Calculated properties

With MN15-L, we obtain for SiTa (Immm, no. 71) a theoretical E_gap of 0.00 eV.
With HISS, we obtain for AgAuIn₂Ni (P3m1, no. 156) a theoretical E_gap of 0.00 eV.
Calculations on TaZrS3Te (P3m1) with HSE06+D3(BJ) yield a theoretical E_gap of 0.00 eV.
Calculations on Pb₄S₂Te₃Zn (R3m, no. 160) with HSE12 yield a theoretical E_gap of 0.93 eV.
In experiments on unstrained HfSiO4 (amorphous), the band gap is 6.0 eV. With HSE06, we obtain for HfSiO4 (I41/amd) (+1.5% uniaxial strain along [001], other dimensions held) a theoretical E_gap of 7.15 eV.
With PBEsol, we obtain for Ag₆N₂O₆SSe (R3, no. 146) a theoretical E_gap of 1.06 eV.
With PBEsol+U, we obtain for LaO₂Sc (R3̄m, no. 166) (at a pressure of 12 GPa) a theoretical E_gap of 0.00 eV.
With SCAN, we obtain for NiCu3Ag (Cm) a theoretical E_gap of 0.00 eV.
Calculations on As₄BeSi₂Sr (I4̄, no. 82) with PBEsol (remark: doubtful: it relaxed to a cell whose proportions differ from the given one's by over 8%) yield a theoretical E_gap of 0.00 eV.
Calculations on Ga₂Ge₃InLa₃Y₃ (C2, no. 5) ((001) plane strained biaxially by +1.5%) with r2SCAN yield a theoretical E_gap of 0.00 eV.
Calculations on IrRh₂ (I4/mmm, no. 139) with PBEsol yield a theoretical E_gap of 0.00 eV.
Calculations on ordered LiMgAs₀.₅P₀.₅ (P4̄m2, no. 115) (periodic 1/1 multilayer) with HSE06 yield a theoretical E_gap of 1.92 eV.
Calculations on MoRhZr₂ (P4/mmm, no. 123) (using the Zr₂MoAg cell parameters) with WC yield a theoretical E_gap of 0.00 eV.
With HSE06, we obtain for AuPO₄ (gold(III) phosphate) (C2/c, no. 15) a theoretical E_gap of 3.53 eV.
With r2SCAN, we obtain for C₂Nb₃Si₂V (P3m1, no. 156) (using the Nb₃VGa₂C₂ cell parameters) a theoretical E_gap of 0.00 eV.
With HSE06, we obtain for IrNb₆Pt (Pm3̄, no. 200) a theoretical E_gap of 0.00 eV.